Simulation summary

## AgSc2Au (space group Fm-3m)
HSE06 results
ΔHf: -0.59 eV atom⁻¹

## W3Mo2Ru (space group P4/mmm, No. 123)
HSE06 results
remark: doubtful: it includes the strain energy of another functional's geometry
ΔHf: 0.12 eV atom⁻¹

## Hf2TiSe4S2 (space group P-1, No. 2)
optB88-vdW results
remark: doubtful: it includes the strain energy of another functional's geometry
ΔHf: -1.50 eV atom⁻¹

## ZrNbAs (space group I4/mmm, No. 139)
HSE06 results
ΔHf: -1.03 eV atom⁻¹

## Lu2Hf2O7 (space group C2/m)
PBEsol results
ΔHf: -3.48 eV atom⁻¹

## ordered Rb2Te0.5Se0.5 (space group P4/mmm, No. 123)
TM results
ΔHf: -1.05 eV atom⁻¹

## RaAl2H6 (space group R3m)
PBEsol results
ΔHf: -0.02 eV atom⁻¹

## NiRh2Zn3 (space group P4/mmm, No. 123)
WC results
ΔHf: -0.39 eV atom⁻¹